Relaxed structures from a DFT study of these cases:
- an O vacancy with added N near the interface of SiO2 on GaN(1-100)
- an O vacancy near the interface of SiO2 on GaN(1-100)

They can include metastable forms and reference structures, such as a clean host or a free molecule. Learned potentials proposed many of the starting structures, and made any amorphous part.

A periodic cell (Ga80H4N81O69Si35, charge +1), relaxed in HSE06:
269
Lattice="12.7344 0 0 0 10.3688 0 -0.7418 0.9081 25.2844" pbc="T T T"
N 10.9 4.7 0.425
Ga 10.914 2.726 0.592
N 4.578 4.828 0.648
Ga 10.944 7.931 0.647
Ga 1.399 8.043 0.608
N 10.865 9.886 0.636
N 1.472 10.034 0.612
Ga 1.415 2.793 0.697
N 7.718 4.619 0.722
N 1.405 4.745 0.684
Ga 7.745 8.017 0.706
Ga 4.6 2.872 0.81
Ga 4.554 8.048 0.802
N 4.627 10.004 0.834
Ga 7.738 2.698 0.938
N 7.705 9.984 0.913
Ga 12.529 0.235 1.495
Ga 12.492 5.422 1.475
N 12.519 2.186 1.579
Ga 9.351 5.365 1.552
Ga 2.975 5.477 1.606
N 9.355 7.312 1.631
N 12.557 7.374 1.596
Ga 9.359 0.21 1.715
Ga 2.995 0.277 1.697
N 2.991 2.228 1.696
N 9.412 2.155 1.722
Ga 6.171 5.426 1.663
N 2.924 7.419 1.683
N 6.161 7.368 1.693
Ga 6.154 0.265 1.837
N 6.123 2.204 1.837
Ga 12.526 2.82 3.415
N 9.372 4.776 3.429
N 12.528 4.784 3.361
Ga 12.55 8.004 3.427
N 12.545 9.969 3.381
Ga 9.387 2.821 3.512
Ga 2.983 2.852 3.508
N 2.987 4.809 3.451
N 6.166 4.803 3.507
Ga 2.957 8.023 3.507
Ga 6.171 8.001 3.525
Ga 9.371 7.971 3.464
N 9.371 9.93 3.524
N 2.983 9.98 3.51
Ga 6.165 2.853 3.606
N 6.164 9.95 3.615
Ga 1.37 0.246 4.372
Ga 7.79 0.23 4.445
Ga 10.981 0.221 4.377
N 1.373 2.203 4.386
N 7.792 2.189 4.446
N 10.975 2.179 4.408
Ga 1.371 5.426 4.352
Ga 4.562 5.444 4.41
Ga 7.789 5.425 4.385
Ga 10.973 5.418 4.351
N 1.373 7.377 4.429
N 4.555 7.389 4.438
N 7.781 7.37 4.421
N 10.977 7.368 4.397
Ga 4.558 0.248 4.458
N 4.555 2.204 4.464
Ga 1.386 2.83 6.216
Ga 10.957 2.829 6.224
N 1.398 4.787 6.219
N 7.792 4.793 6.231
N 10.982 4.787 6.216
Ga 7.787 8.018 6.249
Ga 10.986 8.006 6.233
N 1.395 9.97 6.224
N 10.975 9.96 6.228
Ga 4.578 2.847 6.27
Ga 7.791 2.838 6.26
N 4.581 4.802 6.259
Ga 1.399 8.014 6.258
Ga 4.571 8.023 6.271
N 4.572 9.973 6.282
N 7.785 9.969 6.276
N -0.202 2.186 7.141
Ga 6.198 5.442 7.138
Ga 9.393 5.428 7.135
N 2.978 2.198 7.15
N 6.189 2.209 7.167
N 9.375 2.197 7.182
Ga -0.173 5.419 7.174
Ga 2.979 5.433 7.16
N -0.167 7.368 7.22
N 2.981 7.383 7.228
N 6.178 7.391 7.173
N 9.392 7.38 7.157
Ga -0.183 10.596 7.155
Ga 2.975 10.609 7.162
Ga 6.18 10.62 7.155
Ga 9.388 10.61 7.152
Ga -0.22 2.828 8.948
Ga 2.991 2.837 8.961
Ga 9.362 2.844 9.011
Ga 6.202 2.868 8.98
N 3.008 4.799 9.027
N 6.219 4.822 8.987
N 9.403 4.793 8.974
Ga 6.192 8.047 8.996
Ga 9.408 8.033 8.976
N -0.179 9.935 8.994
N 3.002 9.963 9.001
N 6.18 9.994 8.989
N 9.378 9.987 8.994
N -0.147 4.786 9.056
Ga -0.147 7.989 9.064
Ga 3.002 8.021 9.072
N 1.375 2.119 9.771
N 4.603 2.226 9.866
N 10.951 2.199 9.932
Ga 7.833 5.441 9.895
Ga 10.962 5.416 9.948
Ga 4.631 5.481 9.867
N 7.806 7.397 9.871
Ga 1.409 10.536 9.913
Ga 4.591 10.635 9.898
Ga 10.975 10.605 9.904
Ga 7.768 10.658 9.877
N 7.757 2.243 9.968
Ga 1.447 5.421 9.998
N 4.604 7.428 10.009
N 10.983 7.366 9.952
N 1.454 7.365 10.134
Ga 1.277 2.692 11.536
Ga 7.837 8.109 11.643
Ga 4.565 2.88 11.656
N 7.878 4.811 11.737
N 4.715 4.859 11.698
N 10.968 9.946 11.72
N 4.591 10.066 11.737
N 7.741 10.052 11.694
Ga 7.721 2.881 11.826
Ga 10.922 2.86 11.758
N 10.898 4.803 11.787
Ga 10.986 8.003 11.767
Ga 4.693 8.166 11.831
N 1.421 9.938 11.772
N 1.259 4.612 11.854
Ga 1.429 8.027 12.024
N 2.918 2.219 12.411
N -0.212 2.095 12.608
N 9.333 2.175 12.65
Ga 6.341 5.493 12.594
N 6.321 7.43 12.625
Ga 9.362 10.614 12.596
N 9.358 7.453 12.659
Ga -0.2 10.515 12.7
Ga 2.993 10.643 12.73
Ga 6.172 10.659 12.715
N 6.059 2.266 12.815
Ga -0.281 5.347 12.817
Ga 9.377 5.467 12.813
Ga 3.459 5.707 12.787
N -0.203 7.297 12.905
N 2.038 4.664 13.162
N 3.246 7.548 13.151
H 9.39 2.456 13.629
Si 2.635 3.154 13.829
Si -0.077 2.746 14.233
O 6.289 4.615 14.171
O 6.136 9.62 14.213
O 9.236 9.808 14.192
H 2.988 10.411 14.236
Si 5.679 3.159 14.337
O 12.241 4.28 14.269
Si 6.443 8.056 14.279
Si 9.277 8.216 14.264
O -0.137 9.579 14.262
O 4.053 3.383 14.529
Si 12.203 8.055 14.513
O 9.41 5.09 14.587
O 1.47 2.505 14.722
Si 3.713 7.581 14.941
O 7.885 7.676 14.912
O 10.658 7.765 14.941
O 11.647 1.797 15.042
O 5.283 7.179 14.985
O 6.115 2.343 15.639
O 0.217 7.34 15.735
O 3.678 8.979 15.744
O 2.964 6.4 15.773
Si 9.298 4.672 16.134
O 7.824 4.094 16.418
O 10.306 3.462 16.485
Si 11.272 2.202 16.562
Si 7.083 2.763 16.879
O 8.042 1.492 17.073
O 10.584 0.954 17.302
O -0.076 2.603 17.267
O 9.549 5.781 17.277
Si 2.818 6.353 17.431
Si 0.106 7.512 17.359
Si 3.87 9.159 17.365
O 0.384 9.085 17.601
O 2.752 10.266 17.726
O 1.273 6.507 17.862
O 3.626 7.658 17.94
Si 9.191 1.091 18.118
O 3.421 5.024 18.111
O 11.482 7.17 18.129
O 5.259 9.612 18.059
O 6.336 3.091 18.251
Si 1.387 9.928 18.533
Si 10.085 6.509 18.61
Si 0.379 2.443 18.807
O 8.837 10.077 18.792
O 1.637 3.374 19.035
O 0.728 0.898 19.096
O 8.946 7.555 19.066
O 9.371 2.269 19.218
Si 3.064 3.994 19.333
O 4.142 2.811 19.476
Si 5.724 2.562 19.64
O 11.914 2.927 19.75
O 1.814 8.934 19.704
Si 5.607 9.836 19.655
Si 8.504 8.899 19.824
O 6.036 1.006 19.858
O 10.379 5.622 19.949
O 6.893 8.934 20.092
Si 10.524 2.392 20.36
O 4.271 9.583 20.552
O 3.009 4.723 20.765
O 10.799 0.907 20.894
O 6.367 3.339 20.905
Si 2.893 8.774 20.88
O 3.33 7.25 20.984
O 8.109 5.326 21.165
O 5.419 5.737 21.235
O 9.406 9.083 21.171
Si 9.709 5.071 21.325
O 10.014 3.481 21.429
Si 3.829 5.856 21.544
Si 6.659 4.761 21.604
O 12.039 9.022 21.759
Si 10.676 9.921 21.758
O 2.027 9.181 22.163
O 10.302 5.728 22.717
Si 0.544 9.314 22.798
O 3.466 5.751 23.13
O 0.293 10.898 23.135
O 6.702 4.698 23.221
O 10.503 10.435 23.271
O 8.21 11.039 23.837
O 2.628 0.889 23.856
O 5.428 11.065 23.9
O 8.267 6.633 23.98
Si 9.872 6.459 24.11
O 5.614 6.826 24.149
O 0.518 8.448 24.156
Si 9.745 1.035 24.278
Si 1.099 1.294 24.273
Si 6.897 5.883 24.285
O 10.093 2.596 24.366
O 0.802 2.857 24.381
Si 4.025 6.602 24.377
O 10.454 7.91 24.372
Si 4.031 1.296 24.509
O 3.448 8.074 24.534
H 7.034 8.73 24.477
Si 6.86 1.164 24.553
O 4.077 2.888 24.555
O 6.949 2.735 24.668
H 0.698 5.985 25.002

A periodic cell (Ga80H4N81O69Si35, net moment 1 μB), relaxed in HSE06:
269
Lattice="12.7344 0 0 0 10.3688 0 -0.7418 0.9081 25.2844" pbc="T T T"
N 10.874 4.72 0.403
Ga 1.381 2.822 0.647
Ga 10.884 2.75 0.572
N 1.377 4.778 0.646
N 4.567 4.889 0.64
Ga 10.922 7.96 0.621
Ga 1.38 8.075 0.604
N 1.444 10.062 0.575
N 7.703 4.658 0.692
Ga 7.715 8.055 0.677
N 10.828 9.918 0.658
Ga 4.574 2.925 0.78
Ga 4.536 8.108 0.808
N 4.606 10.059 0.815
Ga 7.712 2.738 0.906
N 7.681 10.021 0.888
Ga 12.461 5.453 1.445
Ga 12.499 0.27 1.478
N 12.492 2.219 1.548
Ga 9.325 5.398 1.527
Ga 2.944 5.517 1.579
N 9.326 7.346 1.59
N 12.531 7.407 1.568
Ga 2.963 0.324 1.666
Ga 9.321 0.25 1.709
N 9.378 2.193 1.701
N 2.957 2.274 1.653
Ga 6.157 5.468 1.652
N 6.145 7.411 1.675
N 2.904 7.458 1.661
Ga 6.131 0.314 1.815
N 6.095 2.252 1.807
N 12.458 4.822 3.324
Ga 12.468 2.86 3.387
N 2.925 4.848 3.416
N 9.305 4.812 3.395
Ga 9.309 8.01 3.427
Ga 12.486 8.044 3.396
N 12.483 10.009 3.353
Ga 2.923 2.894 3.474
Ga 9.329 2.861 3.494
N 6.113 4.841 3.483
Ga 6.122 8.043 3.504
Ga 2.9 8.065 3.482
N 2.92 10.024 3.473
N 9.304 9.967 3.506
Ga 6.111 2.893 3.582
N 6.106 9.993 3.587
Ga 1.303 0.29 4.341
Ga 1.301 5.467 4.31
Ga 10.896 5.457 4.318
Ga 4.494 0.29 4.428
Ga 7.726 0.27 4.43
Ga 10.914 0.263 4.354
N 1.312 2.246 4.351
N 4.494 2.245 4.427
N 7.733 2.228 4.425
N 10.917 2.22 4.384
Ga 4.501 5.484 4.375
Ga 7.729 5.463 4.368
N 1.307 7.418 4.377
N 4.5 7.429 4.393
N 7.727 7.407 4.388
N 10.906 7.407 4.351
Ga 1.295 2.877 6.188
Ga 4.491 2.885 6.243
Ga 7.705 2.874 6.246
Ga 10.871 2.87 6.209
N 1.288 4.832 6.162
N 4.494 4.838 6.212
N 7.701 4.825 6.204
N 10.857 4.824 6.169
Ga 1.293 8.059 6.205
Ga 4.485 8.061 6.229
Ga 7.701 8.054 6.22
Ga 10.871 8.05 6.188
N 1.29 10.016 6.18
N 4.478 10.013 6.243
N 7.695 10.005 6.249
N 10.875 10.005 6.194
Ga 2.871 0.285 7.118
Ga 6.085 0.284 7.128
Ga 9.292 0.278 7.136
Ga 12.448 0.28 7.123
N 2.885 2.241 7.114
N 6.098 2.241 7.138
N 12.45 2.234 7.125
Ga 2.877 5.477 7.093
Ga 6.105 5.474 7.112
Ga 9.283 5.464 7.133
Ga 12.433 5.466 7.105
N 2.878 7.426 7.132
N 6.093 7.422 7.113
N 9.293 7.416 7.133
N 12.445 7.417 7.136
N 9.289 2.236 7.167
Ga 2.878 2.886 8.933
Ga 12.415 2.875 8.949
N 2.862 4.842 8.93
N 6.103 4.839 8.949
N 12.393 4.828 8.947
Ga 6.078 8.063 8.948
N 2.852 10.014 8.941
N 6.064 10.017 8.947
Ga 6.088 2.89 8.965
Ga 9.255 2.875 9.006
N 9.253 4.825 8.98
Ga 2.859 8.066 8.978
Ga 9.264 8.06 8.969
Ga 12.412 8.061 8.971
N 9.26 10.018 8.967
N 12.418 10.011 8.954
N 1.285 2.219 9.816
N 4.484 2.238 9.837
Ga 1.252 5.486 9.834
Ga 4.484 5.495 9.798
N 4.472 7.441 9.845
Ga 4.451 10.649 9.838
N 10.846 2.241 9.926
N 7.649 2.26 9.949
Ga 7.678 5.463 9.92
Ga 10.82 5.457 9.93
N 1.251 7.435 9.92
N 7.672 7.413 9.857
N 10.84 7.411 9.925
Ga 1.275 10.632 9.883
Ga 10.845 10.647 9.898
Ga 7.647 10.666 9.855
Ga 1.268 2.867 11.601
Ga 4.472 2.88 11.641
N 1.21 4.815 11.637
N 4.502 4.817 11.594
N 4.415 10.06 11.649
Ga 4.523 8.116 11.712
Ga 7.612 8.08 11.683
N 1.247 10.022 11.716
N 7.619 10.04 11.655
N 10.823 9.992 11.716
Ga 7.628 2.877 11.809
Ga 10.838 2.886 11.761
N 7.666 4.814 11.817
N 10.767 4.833 11.789
Ga 10.791 8.04 11.757
Ga 1.174 8.097 11.792
N 2.852 7.352 12.318
Ga 2.845 5.444 12.442
N 2.862 2.304 12.535
Ga 6.034 5.549 12.516
N -0.263 2.185 12.603
N 9.243 2.183 12.641
N 6.081 7.433 12.576
Ga 6.018 10.576 12.608
Ga 9.208 10.611 12.604
Ga -0.334 5.42 12.681
N 9.176 7.445 12.662
Ga -0.332 10.577 12.697
Ga 2.857 10.627 12.703
N 6.009 2.224 12.782
Ga 9.219 5.477 12.848
N 12.347 7.366 12.823
H 9.276 2.473 13.618
Si 2.832 3.024 14.138
N 3.022 4.721 14.14
O 5.792 9.62 14.093
Si -0.058 2.845 14.211
O -0.343 4.413 14.201
O 9.019 9.793 14.194
H 2.827 10.171 14.173
O 5.684 4.495 14.323
Si 9.033 8.194 14.277
O -0.34 9.61 14.255
Si 5.653 2.801 14.395
Si 12.041 8.063 14.472
O 9.191 4.989 14.633
O 4.795 6.885 14.596
Si 5.998 8.125 14.668
O 1.44 2.522 14.764
O 4.151 2.409 14.858
O 7.606 7.66 14.864
O 10.482 7.768 14.912
Si 4.349 5.392 14.951
O 11.658 1.933 15.053
O 6.584 2.275 15.556
O 0.179 7.292 15.594
Si 9.26 4.677 16.217
O 5.601 8.517 16.23
O 10.271 3.458 16.525
O 4.103 5.191 16.503
Si 11.332 2.275 16.592
O 7.822 4.145 16.776
Si 7.211 2.675 17.004
O 3.255 9.749 17.128
O 8.248 1.478 17.208
O 9.694 5.845 17.243
Si 0.472 7.231 17.199
O 10.771 0.953 17.338
O -0.054 2.783 17.31
O 1.721 6.198 17.426
Si 4.576 8.804 17.397
O 0.869 8.726 17.634
Si 3.315 5.975 17.69
O 3.999 7.39 17.942
O 11.907 6.836 18.083
Si 9.415 1.087 18.221
Si 1.986 9.753 18.16
O 6.244 2.689 18.286
O 1.262 0.804 18.388
Si 10.392 6.472 18.559
O 5.402 9.513 18.572
Si 0.644 2.262 18.671
O 3.672 4.997 18.901
O 9.4 7.662 19.013
O 9.02 10.142 19.002
O 1.821 3.246 19.089
O 9.671 2.308 19.255
O 2.536 9.248 19.575
Si 5.823 2.327 19.811
O -0.445 2.426 19.843
O 4.218 2.507 19.82
Si 3.174 3.731 19.751
O 10.529 5.576 19.921
Si 8.788 8.844 19.914
Si 5.871 9.646 20.091
O 6.23 0.846 20.291
O 7.213 8.748 20.291
Si 10.796 2.302 20.427
O 6.522 3.307 20.888
O 3.228 7.031 20.866
Si 3.143 8.645 20.922
O 10.787 0.84 21.06
O 8.231 5.235 21.125
O 4.666 9.208 21.096
O 3.037 4.366 21.225
Si 9.848 5.035 21.296
O 5.424 5.642 21.266
O 9.589 8.936 21.317
O 10.359 3.497 21.419
Si 6.746 4.737 21.583
Si 3.821 5.731 21.604
O -0.594 8.95 21.804
Si 10.788 9.846 21.899
O 2.095 9.045 22.069
O 10.337 5.736 22.71
Si 0.672 9.258 22.787
O 0.379 10.851 23.068
O 6.805 4.728 23.202
O 3.448 5.843 23.179
O 10.585 10.382 23.407
O 2.638 0.918 23.829
O 8.223 11.055 23.815
O 5.427 11.109 23.877
O 8.284 6.7 23.96
Si 9.884 6.478 24.088
O 5.632 6.851 24.109
Si 1.097 1.301 24.234
O 0.632 8.432 24.163
Si 9.751 1.042 24.294
O 10.091 2.606 24.349
O 0.764 2.857 24.336
Si 6.922 5.927 24.258
Si 4.047 6.684 24.391
O 10.5 7.912 24.365
H 6.992 8.783 24.445
Si 6.865 1.191 24.526
Si 4.032 1.34 24.488
O 4.071 2.933 24.53
O 3.506 8.168 24.52
O 6.958 2.761 24.64
H 0.67 6.036 24.97

A periodic cell (Ga80H4N81O69Si35, charge -1), relaxed in HSE06:
269
Lattice="12.7344 0 0 0 10.3688 0 -0.7418 0.9081 25.2844" pbc="T T T"
N 10.874 4.724 0.401
Ga 10.883 2.754 0.574
N 1.377 4.782 0.646
N 4.567 4.894 0.64
Ga 10.921 7.964 0.622
Ga 1.379 8.08 0.606
N 1.443 10.067 0.574
Ga 1.38 2.827 0.65
N 7.702 4.662 0.69
Ga 7.714 8.059 0.676
N 10.826 9.922 0.658
Ga 4.573 2.93 0.784
Ga 4.535 8.112 0.81
N 4.604 10.064 0.814
Ga 7.71 2.742 0.909
N 7.679 10.026 0.886
Ga 12.498 0.275 1.483
N 12.491 2.224 1.547
Ga 9.323 5.403 1.53
Ga 12.461 5.457 1.45
Ga 2.943 5.521 1.584
N 9.324 7.35 1.585
N 12.53 7.412 1.565
Ga 2.962 0.329 1.67
Ga 9.319 0.255 1.711
N 9.377 2.198 1.7
N 2.957 2.279 1.653
Ga 6.156 5.473 1.656
N 6.144 7.416 1.673
N 2.904 7.463 1.659
Ga 6.129 0.318 1.817
N 6.094 2.257 1.806
N 12.456 4.826 3.323
Ga 12.467 2.864 3.392
N 9.303 4.816 3.393
N 2.924 4.852 3.415
Ga 9.306 8.014 3.427
Ga 12.484 8.048 3.4
N 12.481 10.013 3.35
Ga 2.922 2.898 3.479
Ga 9.327 2.866 3.498
N 6.111 4.845 3.481
Ga 6.12 8.047 3.508
Ga 2.899 8.069 3.486
N 2.919 10.028 3.471
N 9.302 9.972 3.502
Ga 6.109 2.897 3.587
N 6.104 9.997 3.584
Ga 1.302 0.293 4.347
N 1.311 2.249 4.348
Ga 1.3 5.471 4.318
Ga 10.894 5.461 4.323
N 10.902 7.41 4.343
Ga 4.492 0.293 4.433
Ga 7.723 0.274 4.434
Ga 10.912 0.267 4.357
N 4.493 2.248 4.426
N 7.732 2.232 4.422
N 10.915 2.224 4.381
Ga 4.499 5.488 4.383
Ga 7.726 5.467 4.373
N 1.306 7.422 4.372
N 4.499 7.433 4.389
N 7.726 7.41 4.382
Ga 1.295 2.879 6.194
Ga 4.488 2.887 6.249
Ga 10.869 2.873 6.214
N 1.287 4.834 6.16
N 4.492 4.84 6.21
N 7.698 4.828 6.201
N 10.854 4.827 6.166
Ga 1.292 8.059 6.212
Ga 4.482 8.061 6.237
Ga 7.697 8.056 6.223
Ga 10.866 8.053 6.188
N 1.289 10.018 6.176
N 4.477 10.014 6.24
N 7.692 10.008 6.245
N 10.871 10.008 6.188
Ga 7.702 2.877 6.251
Ga 2.87 0.282 7.128
Ga 6.081 0.285 7.134
Ga 9.29 0.279 7.139
Ga 12.447 0.282 7.126
N 2.883 2.24 7.111
N 6.096 2.243 7.135
N 12.447 2.236 7.12
Ga 2.877 5.48 7.106
Ga 6.101 5.476 7.122
Ga 9.28 5.466 7.138
Ga 12.433 5.469 7.113
N 2.877 7.427 7.126
N 6.096 7.424 7.106
N 9.289 7.418 7.129
N 12.435 7.418 7.119
N 9.287 2.237 7.162
Ga 2.877 2.886 8.941
N 2.861 4.838 8.931
N 6.099 4.836 8.948
N 12.394 4.826 8.944
N 2.85 10.008 8.938
N 6.062 10.018 8.943
N 12.414 10.013 8.945
Ga 6.081 2.89 8.972
Ga 9.252 2.876 9.01
Ga 12.418 2.876 8.954
N 9.249 4.824 8.978
Ga 2.857 8.053 8.999
Ga 6.067 8.061 8.957
Ga 9.257 8.058 8.976
Ga 12.411 8.06 8.967
N 9.257 10.017 8.961
N 1.283 2.215 9.811
N 4.482 2.232 9.835
Ga 4.477 5.506 9.82
N 4.485 7.441 9.834
N 10.843 2.239 9.919
N 7.647 2.259 9.945
Ga 1.256 5.498 9.851
Ga 7.671 5.461 9.926
Ga 10.821 5.456 9.931
N 1.23 7.436 9.883
N 7.666 7.41 9.859
N 10.834 7.409 9.914
Ga 1.275 10.623 9.89
Ga 4.445 10.637 9.852
Ga 10.845 10.645 9.895
Ga 7.644 10.664 9.856
Ga 1.275 2.876 11.599
Ga 4.463 2.891 11.643
N 1.211 4.812 11.643
N 4.504 4.817 11.604
N 7.62 10.034 11.648
Ga 7.592 8.075 11.691
N 1.25 10.011 11.707
N 4.408 10.045 11.65
N 10.823 9.988 11.706
Ga 7.621 2.874 11.812
Ga 10.842 2.883 11.759
N 7.663 4.813 11.82
N 10.765 4.829 11.783
Ga 10.806 8.034 11.752
Ga 1.272 8.06 11.809
Ga 4.426 8.072 11.768
N 2.861 2.293 12.521
Ga 2.835 5.547 12.472
Ga 6.023 5.55 12.527
N 2.847 7.387 12.459
N -0.264 2.174 12.594
N 9.242 2.178 12.633
N 6.069 7.438 12.604
Ga 6.005 10.557 12.593
Ga 9.209 10.604 12.594
Ga -0.326 5.422 12.675
N 9.177 7.445 12.653
Ga -0.318 10.557 12.681
Ga 2.853 10.604 12.706
N 6.01 2.208 12.774
Ga 9.221 5.479 12.838
N 12.341 7.361 12.812
H 9.277 2.466 13.61
Si 2.837 3.012 14.119
N 3.041 4.696 14.131
O 5.828 9.62 14.095
Si -0.055 2.839 14.196
O -0.357 4.404 14.195
O 9.038 9.792 14.188
H 2.816 10.239 14.197
O 5.696 4.456 14.336
Si 9.045 8.191 14.269
O -0.351 9.607 14.252
Si 5.648 2.769 14.387
Si 12.046 8.053 14.449
O 9.203 4.979 14.629
Si 6.015 8.106 14.639
O 4.87 6.831 14.661
O 4.148 2.373 14.847
O 1.44 2.518 14.753
O 7.628 7.656 14.869
O 10.489 7.759 14.909
Si 4.356 5.356 14.955
O 11.66 1.933 15.053
O 6.579 2.244 15.557
O 0.174 7.288 15.591
Si 9.263 4.673 16.209
O 5.619 8.538 16.213
O 10.28 3.462 16.542
O 4.082 5.145 16.511
Si 11.342 2.28 16.587
O 7.826 4.132 16.764
Si 7.212 2.665 16.988
O 3.262 9.754 17.129
O 8.254 1.474 17.21
O 9.685 5.841 17.247
Si 0.47 7.233 17.187
O 10.784 0.962 17.347
O -0.043 2.784 17.311
O 1.712 6.196 17.433
Si 4.586 8.799 17.369
O 0.871 8.726 17.632
Si 3.309 5.968 17.674
O 3.998 7.384 17.907
O 11.903 6.844 18.082
Si 9.423 1.091 18.219
Si 1.992 9.749 18.152
O 6.252 2.69 18.281
O 1.272 0.801 18.396
Si 10.391 6.473 18.551
O 5.399 9.494 18.569
Si 0.65 2.259 18.669
O 3.661 5.019 18.916
O 9.397 7.661 19.017
O 9.034 10.145 19.006
O 1.821 3.246 19.1
O 9.668 2.31 19.262
O 2.534 9.24 19.572
Si 3.175 3.74 19.75
Si 5.826 2.33 19.801
O -0.443 2.422 19.842
O 4.223 2.519 19.814
O 10.53 5.581 19.92
Si 8.791 8.848 19.912
Si 5.868 9.645 20.081
O 6.224 0.847 20.28
O 7.216 8.755 20.293
Si 10.799 2.304 20.426
O 6.525 3.305 20.886
O 3.23 7.034 20.876
Si 3.144 8.648 20.919
O 10.788 0.847 21.068
O 8.234 5.234 21.125
O 4.667 9.211 21.096
O 3.041 4.363 21.232
Si 9.852 5.038 21.293
O 5.427 5.641 21.267
O 9.59 8.938 21.318
O 10.367 3.502 21.419
Si 6.749 4.735 21.582
Si 3.823 5.73 21.605
O -0.593 8.956 21.806
Si 10.788 9.849 21.901
O 2.097 9.053 22.067
O 10.338 5.74 22.709
Si 0.675 9.265 22.786
O 0.379 10.858 23.068
O 6.807 4.729 23.201
O 3.45 5.843 23.182
O 10.584 10.384 23.409
O 2.637 0.926 23.828
O 8.222 11.062 23.814
O 5.426 11.117 23.876
O 8.283 6.701 23.955
Si 9.883 6.481 24.088
O 5.633 6.852 24.104
Si 1.096 1.307 24.236
O 0.635 8.439 24.163
Si 9.75 1.046 24.296
O 10.089 2.611 24.348
O 0.763 2.863 24.336
Si 6.922 5.928 24.257
Si 4.048 6.687 24.392
O 10.497 7.917 24.362
H 6.988 8.789 24.443
Si 6.864 1.197 24.527
Si 4.031 1.346 24.49
O 4.07 2.939 24.531
O 3.51 8.172 24.518
O 6.957 2.767 24.64
H 0.669 6.042 24.971
